With hybrid DFT (HSE06), we obtain for Cs2AgAuTiS4 (space group C222) (at 0.5 GPa) a theoretical energy band gap of 2.16 eV.
With LMBJ, we obtain for AgF<sub>2</sub>Na (space group P2<sub>1</sub>/m) (uniaxial strain ε = +2% along [100]) a theoretical energy band gap of 3.74 eV.
Calculations on LuRu3B (space group Pm-3m) (on the lattice of HfRu3B) with PBEsol+DMFT yield a theoretical energy band gap of 0.00 eV.
Calculations on AuCa<sub>2</sub>Ga<sub>3</sub> (space group Cm) (uniaxial strain ε = -2.4% along [001]) with hybrid DFT (HSE06) yield a theoretical energy band gap of 0.00 eV.
Calculations on Br<sub>2</sub>Mg (space group R-3m) with HSE06+D3 yield a theoretical energy band gap of 5.70 eV. Experimentally, Br2Mg (P-3m1) has a band gap of 8.2 eV.
Calculations on SiGe (space group P4322) (+2.4% uniaxial strain along [001], other dimensions held) with HSEsol yield a theoretical energy band gap of 0.91 eV. Experimentally, Si0.5Ge0.5 (alloy, amorphous) has an optical gap of 1.43 eV (film, hydrogenated a-Si,Ge:H, about 50 at.% Ge, magnetron sputtered, Tauc plot).
Calculations on CaCl<sub>2</sub> (space group R-3m) with r2SCAN+rVV10 yield a theoretical energy band gap of 5.77 eV. In experiments on CaCl2 (Pnnm), the band gap is 10.5 eV (single crystal, XPS and quantum yield).
With TASK, we obtain for AuMnS<sub>2</sub> (space group R-3m) a theoretical energy band gap of 0.00 eV.